Computed values

Formula & Symmetry & System & observed & Method & Remark & Result \\
\hline
CsCl-type BrRb & Pm3̄m, No. 221 & +0.75% uniaxial strain along [110] & - & PBEsol & doubtful & hole effective mass (harmonic mean over directions) 1.097 m0 \\
BiI₂S₂Sb & Pmn2₁, No. 31 & - & - & r2SCAN+rVV10 & - & hole effective mass (harmonic mean over directions) 0.562 m0 \\
GeSiO4 & I-4 & -3% uniaxial strain along [100] & - & PBEsol & doubtful & hole effective mass (harmonic mean over directions) 6.348 m0 \\
33R-CSi & - & -3% uniaxial strain along [11-20] & unstrained CSi (alpha, wurtzite, P63mc): hole mass = 1 m_e (300 K) & GFN1-xTB (tight binding) & - & hole effective mass (harmonic mean over directions) 1.051 m0 \\
copper gallium aluminum oxide (Cu₂GaAlO₄) & P3̄m1, No. 164 & -2% biaxial strain in the (0001) plane & - & PBEsol & doubtful & hole effective mass (harmonic mean over directions) 4.126 m0 \\
S₄SeZn₅ & I4̄m2, No. 119 & -2.4% biaxial strain in the (001) plane & - & mBJ & doubtful & hole effective mass (harmonic mean over directions) 0.570 m0 \\
SnGe2O6 & C2 & -2% biaxial strain in the (010) plane & - & PBEsol & doubtful & hole effective mass (harmonic mean over directions) 3.579 m0 \\
As₂BrClMg₄ & P2/m, No. 10 & - & - & PBE & doubtful & hole effective mass (harmonic mean over directions) 0.254 m0 \\
marshite (CuI) & - & - & hole mass = 1.4 m_e (from emission band temperature shift, exciton-electron collision emission) & GFN1-xTB (tight binding) & - & hole effective mass (harmonic mean over directions) 0.829 m0 \\
cubic perovskite F₃MnRb & Pm3̄m, No. 221 & - & - & LAK & doubtful & hole effective mass (harmonic mean over directions) 3.949 m0 \\
lead zirconium tin oxide (Pb₂ZrSnO₆) & I4mm, No. 107 & - & - & PBE & - & hole effective mass (harmonic mean over directions) 0.623 m0 \\
As & - & ultrathin sheet, +3% uniaxial strain in its plane, at right angles to a shortest lattice vector & - & revTPSS & - & hole effective mass (harmonic mean over directions) 0.150 m0; strain-induced change in total energy 1.379 meV atom⁻¹; uniaxial stress (tension positive) 0.367 N/m \\
potassium thallium chloride (KTlCl₂) & P3̄m1, No. 164 & - & - & PBEsol & doubtful & hole effective mass (harmonic mean over directions) 1.196 m0 \\
Ga₂In₂S₃Se & Pm, No. 6 & - & - & PBE & doubtful & hole effective mass (harmonic mean over directions) 0.544 m0 \\
Ge₂O₈SiSn & P2/m, No. 10 & +3.38% shear strain between [001] and [010] & - & r2SCAN+D3(BJ) & doubtful: the differences between the cells may be largely numerical noise or rounding & hole effective mass (harmonic mean over directions) 1.435 m0 \\
GeTi3O8 & Pmmm & - & - & PBE+U & - & hole effective mass (harmonic mean over directions) 2.045 m0 \\
AsGa₃P₂ & P3m1, No. 156 & - & - & PBEsol & - & hole effective mass (harmonic mean over directions) 0.162 m0 \\
GeN₈Si₅ & Pm, No. 6 & -3% uniaxial strain along [010] & - & PBE & doubtful & hole effective mass (harmonic mean over directions) 3.944 m0; strain-induced change in total energy 15.19 meV atom⁻¹ \\
CuH₂NaS₂ & Pccm, No. 49 & +1% biaxial strain in the (010) plane & - & r2SCAN & doubtful & hole effective mass (harmonic mean over directions) 1.744 m0 \\
cesium barium lead chloride (Cs₂BaPbCl₆) & P4/mmm, No. 123 & at 6 GPa & - & PBE & - & hole effective mass (harmonic mean over directions) 0.249 m0 \\
GeBi2Sb2S7 & P3m1 & - & - & rVV10 & - & hole effective mass (harmonic mean over directions) 0.413 m0 \\
NaBS2 & P21/c & +0.75% biaxial strain in the (001) plane & - & PBEsol & - & hole effective mass (harmonic mean over directions) 0.734 m0; strain-induced change in total energy 0.195 meV atom⁻¹; avg. in-plane stress (+ = tension) 0.298 GPa \\
indium gallium oxide (InGaO₃) & Cm, No. 8 & -1% uniaxial strain along [010] & - & PBEsol & - & hole effective mass (harmonic mean over directions) 1.839 m0; strain-induced change in total energy 0.830 meV atom⁻¹; uniaxial stress σ (positive in tension) -2.206 GPa \\
GaBO2S & Ima2 & +2.4% shear strain between [010] and [001] & - & PBE & doubtful & hole effective mass (harmonic mean over directions) 3.539 m0 \\